{"formula": "ordered W₀.₅Mo₀.₅S₂", "sg": "Pmma", "case": "temperature: 300", "xc": "Boltzmann equation in r2SCAN+D4", "mean κ_lat at T = 300 K obtained by solving the phonon Boltzmann equation with r2SCAN force constants [W/(m·K)]": 58.99, "smallest principal value of the lattice thermal conductivity tensor at 300 K from r²SCAN with van der Waals interactions [W/(m·K)]": 3.00, "max-to-min anisotropy ratio of the phonon thermal conductivity at 300 K from r²SCAN BTE calculations": 33.67, "mean fractional phonon linewidth ⟨Γ/ω⟩ at T = 300 K from vdW-corrected r²SCAN [%]": 0.2, "wave-like tunneling fraction of the lattice thermal conductivity at 300 K from the Boltzmann transport equation with r2SCAN [%]": 0.07}
{"formula": "Ga₂Si₂O₇", "sg": "C2/c", "case": "temperature: 300", "xc": "Boltzmann equation in r2SCAN", "mean κ_lat at T = 300 K obtained by solving the phonon Boltzmann equation with r2SCAN force constants [W/(m·K)]": 12.71, "⟨Γ/ω⟩ (phonon BTE, r2SCAN, 300 K) [%]": 1.22, "wave-like tunneling fraction of the lattice thermal conductivity at 300 K from the Boltzmann transport equation with r2SCAN [%]": 3.00}
{"formula": "2H-MoS₂", "case": "temperature: 300", "xc": "Boltzmann equation in r2SCAN+rVV10", "mean κ_lat at T = 300 K obtained by solving the phonon Boltzmann equation with r2SCAN force constants [W/(m·K)]": 67.33, "r2SCAN BTE phonon thermal conductivity κ_ph in the direction of poorest heat conduction at 300 K [W/(m·K)]": 4.31, "max-to-min anisotropy ratio of the phonon thermal conductivity at 300 K from r²SCAN BTE calculations": 22.94, "⟨Γ/ω⟩ (phonon BTE, r2SCAN, 300 K) [%]": 0.19, "wave-like tunneling fraction of the lattice thermal conductivity at 300 K from the Boltzmann transport equation with r2SCAN [%]": 0.05, "experiment": "thermal conductivity = 52 W/(m K) (298 K, few-layer)"}
{"formula": "P₂S₃", "sg": "P2/c", "case": "temperature: 300", "xc": "Boltzmann equation in r2SCAN+rVV10", "mean κ_lat at T = 300 K obtained by solving the phonon Boltzmann equation with r2SCAN force constants [W/(m·K)]": 4.12, "r2SCAN BTE phonon thermal conductivity κ_ph in the direction of poorest heat conduction at 300 K [W/(m·K)]": 0.67, "κ_lat anisotropy (most conductive over least conductive direction) at T = 300 K in r2SCAN with a dispersion correction": 12.2, "mean fractional phonon linewidth ⟨Γ/ω⟩ at T = 300 K from vdW-corrected r²SCAN [%]": 1.1, "wave-like tunneling fraction of the lattice thermal conductivity at 300 K from the Boltzmann transport equation with r2SCAN [%]": 6.00}
{"formula": "CaAs2O6", "sg": "P-31m", "case": "temperature: 300", "xc": "Boltzmann equation in r2SCAN", "mean κ_lat at T = 300 K obtained by solving the phonon Boltzmann equation with r2SCAN force constants [W/(m·K)]": 17.08, "r2SCAN BTE phonon thermal conductivity κ_ph in the direction of poorest heat conduction at 300 K [W/(m·K)]": 7.79, "max-to-min anisotropy ratio of the phonon thermal conductivity at 300 K from r²SCAN BTE calculations": 2.79, "⟨Γ/ω⟩ (phonon BTE, r2SCAN, 300 K) [%]": 0.85, "wave-like tunneling fraction of the lattice thermal conductivity at 300 K from the Boltzmann transport equation with r2SCAN [%]": 1.91}
{"formula": "ScSbO₄", "sg": "P2/c", "case": "temperature: 300", "xc": "Boltzmann equation in r2SCAN", "mean κ_lat at T = 300 K obtained by solving the phonon Boltzmann equation with r2SCAN force constants [W/(m·K)]": 15.87, "r2SCAN BTE phonon thermal conductivity κ_ph in the direction of poorest heat conduction at 300 K [W/(m·K)]": 14.58, "max-to-min anisotropy ratio of the phonon thermal conductivity at 300 K from r²SCAN BTE calculations": 1.24, "⟨Γ/ω⟩ (phonon BTE, r2SCAN, 300 K) [%]": 1.01, "wave-like tunneling fraction of the lattice thermal conductivity at 300 K from the Boltzmann transport equation with r2SCAN [%]": 2.07}
{"formula": "sulvanite-type Cu₃VTe₄", "sg": "P-43m", "case": "temperature: 300, grain: 50", "xc": "Boltzmann equation in r2SCAN+rVV10", "mean κ_lat at T = 300 K obtained by solving the phonon Boltzmann equation with r2SCAN force constants [W/(m·K)]": 6.87, "r2SCAN BTE phonon thermal conductivity κ_ph in the direction of poorest heat conduction at 300 K [W/(m·K)]": 6.87, "max-to-min anisotropy ratio of the phonon thermal conductivity at 300 K from r²SCAN BTE calculations": 1.00, "⟨Γ/ω⟩ (phonon BTE, r2SCAN, 300 K) [%]": 0.76, "wave-like tunneling fraction of the lattice thermal conductivity at 300 K from the Boltzmann transport equation with r2SCAN [%]": 0.74, "orientationally averaged lattice contribution to the thermal conductivity for a crystallite size of 50 nm at 300 K (vdW-corrected r2SCAN) [W/(m·K)]": 2.5}
{"formula": "HgCd3Se4", "sg": "P-43m", "case": "temperature: 300", "xc": "Boltzmann equation in r2SCAN+rVV10", "mean κ_lat at T = 300 K obtained by solving the phonon Boltzmann equation with r2SCAN force constants [W/(m·K)]": 1.18, "r2SCAN BTE phonon thermal conductivity κ_ph in the direction of poorest heat conduction at 300 K [W/(m·K)]": 1.18, "max-to-min anisotropy ratio of the phonon thermal conductivity at 300 K from r²SCAN BTE calculations": 1.00, "mean fractional phonon linewidth ⟨Γ/ω⟩ at T = 300 K from vdW-corrected r²SCAN [%]": 3.4, "wave-like tunneling fraction of the lattice thermal conductivity at 300 K from the Boltzmann transport equation with r2SCAN [%]": 8.85}
{"formula": "LuMgCrO₄", "sg": "Imma", "case": "temperature: 300", "xc": "Boltzmann equation in r2SCAN", "remark": "without scattering by spins", "mean κ_lat at T = 300 K obtained by solving the phonon Boltzmann equation with r2SCAN force constants [W/(m·K)]": 17.97, "lowest directional κ_L at 300 K (r2SCAN) [W/(m·K)]": 17.0, "max-to-min anisotropy ratio of the phonon thermal conductivity at 300 K from r²SCAN BTE calculations": 1.11}
{"formula": "Na2AgAl3Se6", "sg": "C2/c", "case": "temperature: 300", "xc": "Boltzmann equation in r2SCAN", "mean κ_lat at T = 300 K obtained by solving the phonon Boltzmann equation with r2SCAN force constants [W/(m·K)]": 0.49, "r2SCAN BTE phonon thermal conductivity κ_ph in the direction of poorest heat conduction at 300 K [W/(m·K)]": 0.33, "max-to-min anisotropy ratio of the phonon thermal conductivity at 300 K from r²SCAN BTE calculations": 1.80, "mean phonon Γ/ω (r2SCAN, 300 K) [%]": 7.7, "relative coherence contribution to the lattice thermal conductivity at 300 K (r2SCAN) [%]": 50}
{"formula": "Cs₃K₂SnP₃", "sg": "P2₁/c", "case": "temperature: 300", "xc": "Boltzmann equation in r2SCAN+rVV10", "mean κ_lat at T = 300 K obtained by solving the phonon Boltzmann equation with r2SCAN force constants [W/(m·K)]": 0.45, "r2SCAN BTE phonon thermal conductivity κ_ph in the direction of poorest heat conduction at 300 K [W/(m·K)]": 0.42, "max-to-min anisotropy ratio of the phonon thermal conductivity at 300 K from r²SCAN BTE calculations": 1.16, "mean fractional phonon linewidth ⟨Γ/ω⟩ at T = 300 K from vdW-corrected r²SCAN [%]": 3.4, "coherence fraction κ_C/(κ_P + κ_C) at 300 K in vdW-corrected r2SCAN [%]": 30}
{"formula": "LuTe₂", "sg": "C2/m", "case": "temperature: 300", "xc": "Boltzmann equation in r2SCAN", "mean κ_lat at T = 300 K obtained by solving the phonon Boltzmann equation with r2SCAN force constants [W/(m·K)]": 3.48, "lowest directional κ_L at 300 K (r2SCAN) [W/(m·K)]": 1.54, "maximum-to-minimum directional phonon thermal conductivity ratio at 300 K from the r²SCAN functional": 2.9, "mean phonon Γ/ω (r2SCAN, 300 K) [%]": 1.5, "wave-like tunneling fraction of the lattice thermal conductivity at 300 K from the Boltzmann transport equation with r2SCAN [%]": 1.72}
{"formula": "Ag2CdGeTe4", "sg": "I-4", "case": "temperature: 300", "xc": "Boltzmann equation in r2SCAN", "mean κ_lat at T = 300 K obtained by solving the phonon Boltzmann equation with r2SCAN force constants [W/(m·K)]": 1.11, "r2SCAN BTE phonon thermal conductivity κ_ph in the direction of poorest heat conduction at 300 K [W/(m·K)]": 1.10, "max-to-min anisotropy ratio of the phonon thermal conductivity at 300 K from r²SCAN BTE calculations": 1.02, "⟨Γ/ω⟩ (phonon BTE, r2SCAN, 300 K) [%]": 4.93, "wave-like tunneling fraction of the lattice thermal conductivity at 300 K from the Boltzmann transport equation with r2SCAN [%]": 8.03}
{"formula": "TlScSe₂", "sg": "R-3m", "case": "temperature: 300", "xc": "Boltzmann equation in r2SCAN+rVV10", "mean κ_lat at T = 300 K obtained by solving the phonon Boltzmann equation with r2SCAN force constants [W/(m·K)]": 1.76, "r2SCAN BTE phonon thermal conductivity κ_ph in the direction of poorest heat conduction at 300 K [W/(m·K)]": 1.38, "max-to-min anisotropy ratio of the phonon thermal conductivity at 300 K from r²SCAN BTE calculations": 1.41, "⟨Γ/ω⟩ (phonon BTE, r2SCAN, 300 K) [%]": 4.06, "wave-like tunneling fraction of the lattice thermal conductivity at 300 K from the Boltzmann transport equation with r2SCAN [%]": 5.62}
{"formula": "stannite-type Cu₂ZnSiTe₄", "case": "temperature: 300", "xc": "Boltzmann equation in r2SCAN", "mean κ_lat at T = 300 K obtained by solving the phonon Boltzmann equation with r2SCAN force constants [W/(m·K)]": 8.60, "r2SCAN BTE phonon thermal conductivity κ_ph in the direction of poorest heat conduction at 300 K [W/(m·K)]": 7.34, "max-to-min anisotropy ratio of the phonon thermal conductivity at 300 K from r²SCAN BTE calculations": 1.26, "⟨Γ/ω⟩ (phonon BTE, r2SCAN, 300 K) [%]": 1.01, "wave-like tunneling fraction of the lattice thermal conductivity at 300 K from the Boltzmann transport equation with r2SCAN [%]": 1.03}
{"formula": "AlSi₃C₃N", "sg": "P3m1", "case": "temperature: 300, grain: 20", "xc": "Boltzmann equation in r2SCAN", "mean κ_lat at T = 300 K obtained by solving the phonon Boltzmann equation with r2SCAN force constants [W/(m·K)]": 306.50, "r2SCAN BTE phonon thermal conductivity κ_ph in the direction of poorest heat conduction at 300 K [W/(m·K)]": 226.19, "max-to-min anisotropy ratio of the phonon thermal conductivity at 300 K from r²SCAN BTE calculations": 1.53, "⟨Γ/ω⟩ (phonon BTE, r2SCAN, 300 K) [%]": 0.15, "wave-like tunneling fraction of the lattice thermal conductivity at 300 K from the Boltzmann transport equation with r2SCAN [%]": 0.04, "isotropically averaged lattice contribution to the thermal conductivity for a crystallite size of 20 nm at 300 K (DFT, r2SCAN) [W/(m·K)]": 28.6}
{"formula": "P₂O₅", "sg": "P321", "case": "temperature: 300, grain: 20", "xc": "Boltzmann equation in r2SCAN", "mean κ_lat at T = 300 K obtained by solving the phonon Boltzmann equation with r2SCAN force constants [W/(m·K)]": 17.68, "r2SCAN BTE phonon thermal conductivity κ_ph in the direction of poorest heat conduction at 300 K [W/(m·K)]": 14.28, "max-to-min anisotropy ratio of the phonon thermal conductivity at 300 K from r²SCAN BTE calculations": 1.36, "⟨Γ/ω⟩ (phonon BTE, r2SCAN, 300 K) [%]": 1.05, "wave-like tunneling fraction of the lattice thermal conductivity at 300 K from the Boltzmann transport equation with r2SCAN [%]": 2.29, "isotropically averaged lattice contribution to the thermal conductivity for a crystallite size of 20 nm at 300 K (DFT, r2SCAN) [W/(m·K)]": 6.3}
{"formula": "PbAs₂O₆", "sg": "P6₃/mcm", "case": "temperature: 300", "xc": "Boltzmann equation in r2SCAN", "mean κ_lat at T = 300 K obtained by solving the phonon Boltzmann equation with r2SCAN force constants [W/(m·K)]": 9.30, "lowest directional κ_L at 300 K (r2SCAN) [W/(m·K)]": 4.16, "maximum-to-minimum directional phonon thermal conductivity ratio at 300 K from the r²SCAN functional": 2.9, "mean phonon Γ/ω (r2SCAN, 300 K) [%]": 1.1, "wave-like tunneling fraction of the lattice thermal conductivity at 300 K from the Boltzmann transport equation with r2SCAN [%]": 3.34}
{"formula": "PdPt3Se4", "sg": "P42/m", "case": "temperature: 300", "xc": "Boltzmann equation in r2SCAN", "mean κ_lat at T = 300 K obtained by solving the phonon Boltzmann equation with r2SCAN force constants [W/(m·K)]": 13.66, "r2SCAN BTE phonon thermal conductivity κ_ph in the direction of poorest heat conduction at 300 K [W/(m·K)]": 11.90, "max-to-min anisotropy ratio of the phonon thermal conductivity at 300 K from r²SCAN BTE calculations": 1.22, "mean phonon Γ/ω (r2SCAN, 300 K) [%]": 0.4, "wave-like tunneling fraction of the lattice thermal conductivity at 300 K from the Boltzmann transport equation with r2SCAN [%]": 0.82}
{"formula": "CaSnN₂", "sg": "Fd-3m", "case": "temperature: 300", "xc": "Boltzmann equation in r2SCAN", "mean κ_lat at T = 300 K obtained by solving the phonon Boltzmann equation with r2SCAN force constants [W/(m·K)]": 12.98, "r2SCAN BTE phonon thermal conductivity κ_ph in the direction of poorest heat conduction at 300 K [W/(m·K)]": 12.98, "max-to-min anisotropy ratio of the phonon thermal conductivity at 300 K from r²SCAN BTE calculations": 1.00, "⟨Γ/ω⟩ (phonon BTE, r2SCAN, 300 K) [%]": 1.69, "wave-like tunneling fraction of the lattice thermal conductivity at 300 K from the Boltzmann transport equation with r2SCAN [%]": 3.89}
{"formula": "Be2Si3O8", "sg": "C2", "case": "temperature: 300", "xc": "Boltzmann equation in r2SCAN", "mean κ_lat at T = 300 K obtained by solving the phonon Boltzmann equation with r2SCAN force constants [W/(m·K)]": 14.59, "lowest directional κ_L at 300 K (r2SCAN) [W/(m·K)]": 9.61, "maximum-to-minimum directional phonon thermal conductivity ratio at 300 K from the r²SCAN functional": 1.8, "mean phonon Γ/ω (r2SCAN, 300 K) [%]": 0.9, "wave-like tunneling fraction of the lattice thermal conductivity at 300 K from the Boltzmann transport equation with r2SCAN [%]": 3.00}
{"formula": "B₂OS₂", "sg": "Cmc2₁", "case": "temperature: 300, grain: 20", "xc": "Boltzmann equation in r2SCAN", "mean κ_lat at T = 300 K obtained by solving the phonon Boltzmann equation with r2SCAN force constants [W/(m·K)]": 34.65, "r2SCAN BTE phonon thermal conductivity κ_ph in the direction of poorest heat conduction at 300 K [W/(m·K)]": 30.96, "max-to-min anisotropy ratio of the phonon thermal conductivity at 300 K from r²SCAN BTE calculations": 1.21, "⟨Γ/ω⟩ (phonon BTE, r2SCAN, 300 K) [%]": 0.61, "wave-like tunneling fraction of the lattice thermal conductivity at 300 K from the Boltzmann transport equation with r2SCAN [%]": 0.87, "isotropically averaged lattice contribution to the thermal conductivity for a crystallite size of 20 nm at 300 K (DFT, r2SCAN) [W/(m·K)]": 9.3}
{"formula": "Li2WN2", "sg": "P63/mmc", "case": "temperature: 300", "xc": "Boltzmann equation in r2SCAN", "mean κ_lat at T = 300 K obtained by solving the phonon Boltzmann equation with r2SCAN force constants [W/(m·K)]": 58.40, "lowest directional κ_L at 300 K (r2SCAN) [W/(m·K)]": 12.97, "maximum-to-minimum directional phonon thermal conductivity ratio at 300 K from the r²SCAN functional": 6.3, "mean phonon Γ/ω (r2SCAN, 300 K) [%]": 0.4, "wave-like tunneling fraction of the lattice thermal conductivity at 300 K from the Boltzmann transport equation with r2SCAN [%]": 0.21}
{"formula": "ScNb3O6", "sg": "P6322", "case": "temperature: 300", "xc": "Boltzmann equation in r2SCAN", "mean κ_lat at T = 300 K obtained by solving the phonon Boltzmann equation with r2SCAN force constants [W/(m·K)]": 25.88, "r2SCAN BTE phonon thermal conductivity κ_ph in the direction of poorest heat conduction at 300 K [W/(m·K)]": 11.62, "max-to-min anisotropy ratio of the phonon thermal conductivity at 300 K from r²SCAN BTE calculations": 2.84, "⟨Γ/ω⟩ (phonon BTE, r2SCAN, 300 K) [%]": 0.66, "wave-like tunneling fraction of the lattice thermal conductivity at 300 K from the Boltzmann transport equation with r2SCAN [%]": 1.69}
{"formula": "LuTaP2", "sg": "P63/mmc", "case": "temperature: 300", "xc": "Boltzmann equation in r2SCAN", "remark": "without scattering by electrons; metallic, and in good metals electrons carry most of the heat; the lattice part leaves out scattering by electrons, so may be too high", "mean κ_lat at T = 300 K obtained by solving the phonon Boltzmann equation with r2SCAN force constants [W/(m·K)]": 35.38, "r2SCAN BTE phonon thermal conductivity κ_ph in the direction of poorest heat conduction at 300 K [W/(m·K)]": 28.51, "max-to-min anisotropy ratio of the phonon thermal conductivity at 300 K from r²SCAN BTE calculations": 1.36}
{"formula": "LiBeP", "sg": "P6₃mc", "case": "temperature: 300, grain: 20", "xc": "Boltzmann equation in r2SCAN+rVV10", "mean κ_lat at T = 300 K obtained by solving the phonon Boltzmann equation with r2SCAN force constants [W/(m·K)]": 12.07, "r2SCAN BTE phonon thermal conductivity κ_ph in the direction of poorest heat conduction at 300 K [W/(m·K)]": 11.81, "max-to-min anisotropy ratio of the phonon thermal conductivity at 300 K from r²SCAN BTE calculations": 1.03, "⟨Γ/ω⟩ (phonon BTE, r2SCAN, 300 K) [%]": 1.46, "wave-like tunneling fraction of the lattice thermal conductivity at 300 K from the Boltzmann transport equation with r2SCAN [%]": 2.29, "orientationally averaged lattice contribution to the thermal conductivity for a crystallite size of 20 nm at 300 K (vdW-corrected r2SCAN) [W/(m·K)]": 6.1}
{"formula": "AuAlGeTe₄", "sg": "I-4", "case": "temperature: 300", "xc": "Boltzmann equation in r2SCAN+rVV10", "mean κ_lat at T = 300 K obtained by solving the phonon Boltzmann equation with r2SCAN force constants [W/(m·K)]": 1.33, "r2SCAN BTE phonon thermal conductivity κ_ph in the direction of poorest heat conduction at 300 K [W/(m·K)]": 1.25, "max-to-min anisotropy ratio of the phonon thermal conductivity at 300 K from r²SCAN BTE calculations": 1.10, "⟨Γ/ω⟩ (phonon BTE, r2SCAN, 300 K) [%]": 2.17, "wave-like tunneling fraction of the lattice thermal conductivity at 300 K from the Boltzmann transport equation with r2SCAN [%]": 3.92}
{"formula": "zircon-type ScPO₄", "case": "temperature: 300", "xc": "Boltzmann equation in r2SCAN", "mean κ_lat at T = 300 K obtained by solving the phonon Boltzmann equation with r2SCAN force constants [W/(m·K)]": 16.87, "lowest directional κ_L at 300 K (r2SCAN) [W/(m·K)]": 14.2, "max-to-min anisotropy ratio of the phonon thermal conductivity at 300 K from r²SCAN BTE calculations": 1.55, "⟨Γ/ω⟩ (phonon BTE, r2SCAN, 300 K) [%]": 1.10, "wave-like tunneling fraction of the lattice thermal conductivity at 300 K from the Boltzmann transport equation with r2SCAN [%]": 4.00}
{"formula": "GaSbO₄", "sg": "Cmmm", "case": "temperature: 300", "xc": "Boltzmann equation in r2SCAN", "mean κ_lat at T = 300 K obtained by solving the phonon Boltzmann equation with r2SCAN force constants [W/(m·K)]": 32.98, "r2SCAN BTE phonon thermal conductivity κ_ph in the direction of poorest heat conduction at 300 K [W/(m·K)]": 18.77, "max-to-min anisotropy ratio of the phonon thermal conductivity at 300 K from r²SCAN BTE calculations": 2.37, "⟨Γ/ω⟩ (phonon BTE, r2SCAN, 300 K) [%]": 0.92, "wave-like tunneling fraction of the lattice thermal conductivity at 300 K from the Boltzmann transport equation with r2SCAN [%]": 0.72}
{"formula": "LiBe₂AlS₄", "sg": "Pc", "case": "temperature: 300, grain: 20", "xc": "Boltzmann equation in r2SCAN", "mean κ_lat at T = 300 K obtained by solving the phonon Boltzmann equation with r2SCAN force constants [W/(m·K)]": 27.18, "r2SCAN BTE phonon thermal conductivity κ_ph in the direction of poorest heat conduction at 300 K [W/(m·K)]": 25.19, "max-to-min anisotropy ratio of the phonon thermal conductivity at 300 K from r²SCAN BTE calculations": 1.16, "⟨Γ/ω⟩ (phonon BTE, r2SCAN, 300 K) [%]": 0.69, "wave-like tunneling fraction of the lattice thermal conductivity at 300 K from the Boltzmann transport equation with r2SCAN [%]": 0.50, "isotropically averaged lattice contribution to the thermal conductivity for a crystallite size of 20 nm at 300 K (DFT, r2SCAN) [W/(m·K)]": 5.1}
{"formula": "AuScO₂", "sg": "R-3m", "case": "temperature: 300", "xc": "Boltzmann equation in r2SCAN", "mean κ_lat at T = 300 K obtained by solving the phonon Boltzmann equation with r2SCAN force constants [W/(m·K)]": 17.51, "r2SCAN BTE phonon thermal conductivity κ_ph in the direction of poorest heat conduction at 300 K [W/(m·K)]": 15.44, "max-to-min anisotropy ratio of the phonon thermal conductivity at 300 K from r²SCAN BTE calculations": 1.40, "⟨Γ/ω⟩ (phonon BTE, r2SCAN, 300 K) [%]": 1.60, "wave-like tunneling fraction of the lattice thermal conductivity at 300 K from the Boltzmann transport equation with r2SCAN [%]": 1.00}
{"formula": "ZnGa₂SiN₄", "sg": "I-42m", "case": "temperature: 300, grain: 20", "xc": "Boltzmann equation in r2SCAN", "mean κ_lat at T = 300 K obtained by solving the phonon Boltzmann equation with r2SCAN force constants [W/(m·K)]": 73.92, "r2SCAN BTE phonon thermal conductivity κ_ph in the direction of poorest heat conduction at 300 K [W/(m·K)]": 73.66, "max-to-min anisotropy ratio of the phonon thermal conductivity at 300 K from r²SCAN BTE calculations": 1.01, "⟨Γ/ω⟩ (phonon BTE, r2SCAN, 300 K) [%]": 0.49, "wave-like tunneling fraction of the lattice thermal conductivity at 300 K from the Boltzmann transport equation with r2SCAN [%]": 0.19, "isotropically averaged lattice contribution to the thermal conductivity for a crystallite size of 20 nm at 300 K (DFT, r2SCAN) [W/(m·K)]": 8}